Simulation summary

| Formula | Space group | Case | Functional | Remark | Result |
|---|---|---|---|---|---|
| Ta6C5N | Amm2 | - | r2SCAN meta-GGA | - | avg. distance from C to its 5 NNs 2.187 Å |
| SnGe3C | Cm | - | r2SCAN meta-GGA | - | volume 19.9 Å³ per atom |
| ScAg2CoF7 | Imma, No. 74 | - | DFT (PBEsol) | not the ground state | maximum local spin moment 2.584 μ_B |
| (100) K2SnBr4 surface | C2/m, No. 12 | film 12.4 angstroms in thickness | r2SCAN meta-GGA | - | E_vac − E_CBM 3.33 eV |
| PdAu8 | I4/mmm | (110) surface, 6.1 Å film | WC | - | computed energy gap 0.00 eV |
| Sc3Co2Zn3 | P-62m, No. 189 | - | r2SCAN meta-GGA | - | unit-cell edge length a 6.681 Å; c-axis lattice parameter 3.354 Å |
| ZnAl5S8 | I-4m2, No. 119 | neutral zinc-on-sulfur antisite defect (next to 3 Al and 1 Zn), 28-atom cell, chemical potentials of the pure elements | r2SCAN+D4 | doubtful: it includes the strain energy of another functional's geometry | defect formation energy 4.61 eV |
| Ta2Nb4C3N3 | P-3m1, No. 164 | sulfur on the nitrogen site (next to 6 Ta), 1/12 substitution | mBEEF | - | electronic density of states near the Fermi level (within about 0.4 eV) 0.310 states/eV per atom |